First-principles data

Task: estimate the harmonic transition-state theory on RPBE//rev-vdW-DF2 result for HCHO* dissociation to HCO* + H* on Cl/Ru(0001) with 5.9 Cl atoms/nm² (slab cell with a surface area of 1.02 nm²) (remark: any barrier to entering the layer is left out).
Answer: log10 of the reaction probability per collision from the gas (300 °C, if the layer doesn't block it) -5.4

Q: What does harmonic transition-state theory on r²SCAN+rVV10//rev-vdW-DF2 give for the reaction Rh(EtCp)(chd)* → Rh(chd)* + (EtCp)* on Rh(211) precovered with 7.9 O per nm² (1.78 nm² cell, chd: 1,3-cyclohexadiene) (remark: the same calculation in rev-vdW-DF2 missed its lab check on clean surfaces' barriers; a lower path may have been missed; the slab's lower magnetic state isn't used; may be too fast, as any rise to the separated fragments isn't counted)?
A: The log10 of the reaction probability per collision from the gas (300 °C, if the layer doesn't block it) is 0.0.

Q: What does harmonic transition-state theory on rev-vdW-DF2 give for the reaction MoH2(EtCp)2* → MoH(EtCp)2* + H* on Mo(110) precovered with 9.1 NH per nm² (slab cell with a surface area of 1.75 nm²) (remark: this method missed its lab check on clean surfaces' barriers; the layer has a lower arrangement that the search missed; the barrier may be far too high, as the path may not begin at the reactant's lowest pose; may be too fast, as any rise to the separated fragments isn't counted)?
A: The log10 of the reaction probability per collision from the gas (300 °C, if the layer doesn't block it) is 0.0.